Simulation summary

Q: What does SevenNet-0 (machine-learned potential) give for In5AlP3Sb3 (P3m1, no. 156)?
A: The B0 is 42 GPa.

Q: What does TM give for Ta3W2Mo (Cmmm) (remark: doubtful: it includes the strain energy of another functional's geometry)?
A: The formation enthalpy is -0.1 eV/atom.

Q: What does PBEsol+DMFT give for In2CoNi9 (P4/mmm, no. 123)?
A: The calculated bandgap energy is 0.0 eV.

Q: What does r2SCAN meta-GGA give for Y4Hf3Zr3O18 (Cm, no. 8) (at 2.5 GPa)?
A: The cell volume per atom is 14 A^3/atom.